Computed values

1. Ge_In in free-standing monolayer InSe: HSE06 (remark: such sites, shapes and spins missed their lab check) total magnetic moment (spin only) in charge state -1 0.0 Bohr magnetons, d(Ge–Se) to the nearest neighbour at q = -1 2.55 Å, Bader charge of the Ge atom in charge state -1 0.55 e
2. nitrogen on the oxygen site with added hydrogen near the interface of a-HfO$_2$ on a-InGaZn$_4$O$_7$, 2.7 Å from interface 1 on the amorphous InGaZn$_4$O$_7$ side: HSE06 (remark: one site in one model; the passivant doesn't stay bonded at the defect; its depth differs with its charge) total spin moment in charge state +3 1 Bohr magnetons, Hirshfeld spin population of the most spin-polarized atom, N, charge state +3 0.61 Bohr magnetons
3. O vacancy with added H near the amorphous SiO$_2$/amorphous InGaZnO$_4$ interface (model 2), 6.4 Å from interface 2 on the amorphous InGaZnO$_4$ side: HSE06 (remark: one site in one model) total spin moment in charge state +1 0.00 Bohr magnetons, shortest bond distance from the H atom, to a neighbouring Zn, charge state +1 1.807 Å, IAO charge on the hydrogen atom (q = +1) -0.33 e
4. near-interface V_O in a HfO$_2$/SiO$_2$/Si(001) heterostructure, 0.2 Å into the Si from interface 4, the lower (001) face of Si against SiO2, at a site bonded to 2 Si: HSE06 (remark: one site in one model) total spin moment in charge state -2 0.00 Bohr magnetons, shortest Si-Si distance across the vacancy in charge state -2 5.69 Å